a learned potential, on a structure that the potential relaxed and DFT didn't predicts that LaCoN (P42/mmc) has a mean atomic volume of the structure optimised with a machine-learned potential and not with DFT of 16.36 A^3/atom, a MLIP formation energy (MLIP-relaxed structure, no DFT relaxation) of -0.816 eV per atom and a ΔE_MLIP vs. competing phases (MLIP-relaxed, not DFT-relaxed) of 151 meV per atom. a learned potential, on a structure that the potential relaxed and DFT didn't predicts that Mo2CoAs3 (P63/mmc) has a mean atomic volume of the structure optimised with a machine-learned potential and not with DFT of 15.16 A^3/atom, a MLIP formation energy (MLIP-relaxed structure, no DFT relaxation) of -0.310 eV per atom and a ΔE_MLIP vs. competing phases (MLIP-relaxed, not DFT-relaxed) of 21 meV per atom.